DFT results

DFT-r2SCAN run on Rb2CdGeS4 in I-4, using the K2CdGeS4 cell parameters finished: calculated E_g = 2.9 eV